{"compound": "amorphous Ga-Zn oxide (Ga:Zn = 5:1)", "system": "Ga atom (with a share of the trapped electrons; neighbours O at 1.84, 1.92 and 1.95 Å; nearest metal Ga at 2.47 Å; 1.65 Å from the defect) at an O vacancy with one H 2.8 Å away (charge -1; as H on metal; the missing O was bonded to 3 Ga; the metals nearest to the vacant site are Ga at 1.5 Å, Ga at 1.6 Å, Ga at 2.3 Å, Ga at 2.9 Å and Ga at 3.1 Å)", "method": "HSE06 ΔSCF on r2SCAN geometries", "remark": "not checked against measurements; a learned potential made the glass; metals trap two of the electrons; without the cell's charged background, about 0.2 eV higher per unit of positive charge", "ΔBE(Ga 2p) relative to the Ga mean in the defect-free film [eV]": -0.90}
{"compound": "amorphous Ga-Zn-O with Ga:Zn = 2:1", "system": "Ga atom (with a share of the trapped electrons; neighbours O at 1.90, 1.98, 2.03 and 2.18 Å; nearest metal Ga at 2.53 Å; 1.55 Å from the defect) at an O vacancy with one H 2.6 Å away (charge -1; as H on metal; the missing O was bonded to 3 Ga; the metals nearest to the vacant site are Ga at 1.4 Å, Ga at 1.6 Å, Ga at 2.2 Å, Ga at 3.4 Å and Zn at 3.4 Å)", "method": "LAK ΔSCF on r2SCAN geometries", "remark": "not checked against measurements; a learned potential made the glass; metals trap two of the electrons; without the cell's charged background, about 0.2 eV higher per unit of positive charge", "ΔBE(Ga 2p) relative to the Ga mean in the defect-free film [eV]": -0.41}
{"compound": "SiO2/GaN stack with interfaces on the polar GaN faces", "system": "Ga atom (bonded to 1 F at 1.78 Å and 3 N at 1.93 to 1.95 Å; bonded to the added F; 0.8 Å into the GaN from the interface at the Ga face (0001) of GaN) at a Ga dangling bond (backed by three N) with added F (charge 0; at the interface at the Ga face (0001) of GaN) in a stack", "method": "r2SCAN ΔSCF on HSE06 geometries", "remark": "atoms' shifts narrowly missed their lab check; one small model of the interface", "E_B(Ga 2p) − ⟨E_B⟩(Ga 2p inside defect-free GaN) [eV]": -0.01}
{"compound": "amorphous multicomponent oxide with In, Ga and Zn cations in a mole ratio of 1:2:1", "system": "Ga atom (neighbours O at 1.85, 1.92 and 1.92 Å; H at 1.53 Å; nearest metal Ga at 2.94 Å; 1.53 Å from the defect) at interstitial H (charge -1; as H on metal; nearest metals Ga at 1.5 Å, Zn at 2.3 Å, Ga at 3.1 Å, Ga at 3.2 Å and Ga at 3.2 Å)", "method": "r2SCAN ΔSCF", "remark": "not checked against measurements; a learned potential made the glass; usually not the lowest form at this charge; without the cell's charged background, about 0.2 eV higher per unit of positive charge", "ΔBE(Ga 2p) relative to the Ga mean in the defect-free film [eV]": 0.30}
{"compound": "a-InGaZnO4 model prepared by cooling at 3 K/ps", "system": "metal with a share of the trapped electrons at interstitial H (charge -1; with two electrons trapped on metals)", "method": "r2SCAN ΔSCF", "remark": "not checked against measurements; a learned potential made the glass; without the cell's charged background, about 0.2 eV higher per unit of positive charge; some sites may ionize in a larger cell; most sites include a lasting rearrangement of the glass; most sites are probably less stable than at charge +1", "Ga 2p binding energy minus its mean value in the defect-free film (averaged over 11 Ga sites) [eV]": -0.45, "Ga 2p XPS binding-energy shift from the element's average in the defect-free film (lowest of 11 sites occupied by Ga) [eV]": -1.09, "E_b(Ga 2p, highest of 11 Ga sites) − E_b(Ga 2p, defect-free film mean) [eV]": -0.07, "Zn 2p binding energy minus its mean value in the defect-free film (averaged over 6 Zn sites) [eV]": -0.03, "Zn 2p XPS binding-energy shift from the element's average in the defect-free film (lowest of 6 sites occupied by Zn) [eV]": -0.20, "E_b(Zn 2p, highest of 6 Zn sites) − E_b(Zn 2p, defect-free film mean) [eV]": 0.12}
{"compound": "Al2O3-covered GaN(0001)", "system": "Ga atom (bonded to 3 N at 1.95 to 1.97 Å and 1 O at 1.96 Å; 5.3 Å from the defect's centre; 0.8 Å into the GaN from the interface at the Ga face (0001) of GaN) at a Ga vacancy (charge 0; spin moment 3 μB; 6.1 Å into the GaN from the interface at the Ga face (0001) of GaN) in a stack", "method": "HSE06 ΔSCF", "remark": "atoms' shifts narrowly missed their lab check; one small model of the interface; the glass has partly ordered; the mean of any spin-split line", "Ga 2p binding energy shift with respect to the same atom without the defect [eV]": -0.04}
{"compound": "amorphous In-Ga oxide (In:Ga = 1:2)", "system": "Ga atom (with a share of the trapped electrons; neighbours O at 1.84, 1.84 and 1.99 Å; nearest metal In at 2.54 Å; 4.52 Å from the defect) at interstitial H (charge -1; as a hydroxyl; nearest metals Ga at 2.5 Å, In at 2.7 Å, Ga at 3.1 Å, In at 3.2 Å and Ga at 3.2 Å)", "method": "r2SCAN ΔSCF", "remark": "not checked against measurements; a learned potential made the glass; the structure isn't a minimum in HSE06; metals trap two of the electrons, and in HSE06 such forms are almost never as stable as charge +1; includes a lasting rearrangement of the glass; without the cell's charged background, about 0.2 eV higher per unit of positive charge", "ΔBE(Ga 2p) relative to the Ga mean in the defect-free film [eV]": -0.50}
{"compound": "wurtzite GaN", "space_group": "P6_3mc", "system": "substitutional arsenic on the nitrogen site adjacent to substitutional cadmium on the gallium site, charge +1, atom: Ga with 3 N at 1.91 to 1.95 Å and 1 As at 2.30 Å, 2.3 Å from the defect", "method": "r2SCAN ΔSCF", "remark": "such values missed their lab check, which had only other elements; less sure, as charge may have moved towards the hole", "Ga 2p binding energy shift with respect to the pristine bulk [eV]": 0.44, "core-hole screening component of the gallium 2p XPS chemical shift vs. the defect-free crystal [eV]": -0.32}
{"compound": "amorphous Ga-Zn-O with Ga:Zn = 1:1", "system": "Ga atom (with a share of the trapped electrons; neighbours O at 1.85, 1.87 and 2.02 Å; nearest metal Ga at 2.55 Å; 1.7 Å from the defect) at an O vacancy (charge 0; the missing O was bonded to 2 Ga and 1 Zn; nearest metals Ga at 1.5 Å, Ga at 1.7 Å, Ga at 3.5 Å, Ga at 3.6 Å and Zn at 3.6 Å)", "method": "LAK ΔSCF on r2SCAN geometries", "remark": "not checked against measurements; a learned potential made the glass; includes a lasting rearrangement of the glass", "ΔBE(Ga 2p) relative to the Ga mean in the defect-free film [eV]": 0.13}
{"compound": "Ga2O3 (amorphous)", "system": "Ga atom (with a share of the trapped electrons; neighbours O at 1.88, 1.94 and 1.94 Å; nearest metal Ga at 2.41 Å; 3.41 Å from the defect) at interstitial H (charge -1; as a hydroxyl; nearest metals Ga at 2.4 Å, Ga at 2.5 Å, Ga at 2.7 Å, Ga at 3.3 Å and Ga at 3.3 Å)", "method": "LAK ΔSCF on r2SCAN geometries", "remark": "not checked against measurements; a learned potential made the glass; metals trap two of the electrons; includes a lasting rearrangement of the glass; without the cell's charged background, about 0.2 eV higher per unit of positive charge", "ΔBE(Ga 2p) relative to the Ga mean in the defect-free film [eV]": -0.80}
{"compound": "amorphous multicomponent oxide with In, Ga and Zn cations in a mole ratio of 1:3:6", "system": "Ga atom (with a share of the trapped electrons; neighbours O at 1.87, 1.87 and 1.94 Å; nearest metal Zn at 2.53 Å; 1.7 Å from the defect) at an O vacancy holding one H (charge -1; as H on metal; the missing O was bonded to 1 Ga and 3 Zn; nearest metals Zn at 1.5 Å, Ga at 1.7 Å, Zn at 2.0 Å, Zn at 2.3 Å and Ga at 3.5 Å)", "method": "r2SCAN ΔSCF", "remark": "not checked against measurements; a learned potential made the glass; metals trap two of the electrons, and in HSE06 such forms are almost never as stable as charge +1; without the cell's charged background, about 0.2 eV higher per unit of positive charge", "ΔBE(Ga 2p) relative to the Ga mean in the defect-free film [eV]": -0.58}
{"compound": "amorphous multicomponent oxide with In, Ga and Zn cations in a mole ratio of 10:1:1", "system": "Ga atom (with a share of the trapped electrons; neighbours O at 1.86, 1.88 and 1.96 Å; nearest metal In at 2.78 Å; 1.81 Å from the defect) at an O vacancy (charge 0; the missing O was bonded to 2 In and 1 Ga; nearest metals In at 1.7 Å, Ga at 1.8 Å, In at 2.6 Å, Zn at 3.7 Å and Ga at 3.8 Å)", "method": "HSE06 ΔSCF on r2SCAN geometries", "remark": "not checked against measurements; a learned potential made the glass", "ΔBE(Ga 2p) relative to the Ga mean in the defect-free film [eV]": 0.16}
{"compound": "amorphous In-Ga-O with In:Ga = 1:5", "system": "Ga atom (with a share of the trapped electrons; neighbours O at 1.88, 1.96, 2.02 and 2.06 Å; nearest metal Ga at 2.63 Å; 1.71 Å from the defect) at an O vacancy (charge 0; the missing O was bonded to 3 Ga; nearest metals Ga at 1.5 Å, Ga at 1.7 Å, Ga at 1.9 Å, Ga at 3.6 Å and Ga at 3.6 Å)", "method": "LAK ΔSCF on r2SCAN geometries", "remark": "not checked against measurements; a learned potential made the glass", "ΔBE(Ga 2p) relative to the Ga mean in the defect-free film [eV]": -0.42}
{"compound": "amorphous In-Ga-Zn oxide (In:Ga:Zn = 5:1:6)", "system": "Ga atom (neighbours O at 1.83, 1.85, 1.86 and 1.90 Å; nearest metal Zn at 2.72 Å), defect-free, quenched sample 5", "method": "HSE06 ΔSCF on r2SCAN geometries", "remark": "not checked against measurements; a learned potential made the glass", "ΔBE(Ga 2p) relative to the Ga mean in the defect-free film [eV]": 0.44}
{"compound": "amorphous In-Ga-O with In:Ga = 1:1", "system": "Ga atom (neighbours O at 1.80, 1.82, 1.85 and 1.93 Å; nearest metal In at 3.00 Å; 3.06 Å from the defect) at interstitial H (charge +1; as a hydroxyl; nearest metals In at 2.5 Å, Ga at 2.5 Å, Ga at 2.7 Å, Ga at 3.1 Å and Ga at 3.1 Å)", "method": "LAK ΔSCF on r2SCAN geometries", "remark": "not checked against measurements; a learned potential made the glass; includes a lasting rearrangement of the glass; without the cell's charged background, about 0.2 eV higher per unit of positive charge", "ΔBE(Ga 2p) relative to the Ga mean in the defect-free film [eV]": 0.58}
{"compound": "amorphous In-Ga-O with In:Ga = 2:1", "system": "Ga atom (with a share of the trapped electrons; neighbours O at 1.90, 2.00 and 2.06 Å; H at 1.79 Å; nearest metal In at 2.75 Å; 1.5 Å from the defect) at an O vacancy holding one H (charge -1; as H on metal; the missing O was bonded to 2 In and 1 Ga; nearest metals Ga at 1.5 Å, In at 2.0 Å, In at 2.6 Å, In at 3.2 Å and Ga at 3.2 Å)", "method": "LAK ΔSCF on r2SCAN geometries", "remark": "not checked against measurements; a learned potential made the glass; it may ionize in a larger cell; metals trap two of the electrons, and in HSE06 such forms are almost never as stable as charge +1; without the cell's charged background, about 0.2 eV higher per unit of positive charge", "ΔBE(Ga 2p) relative to the Ga mean in the defect-free film [eV]": -0.75}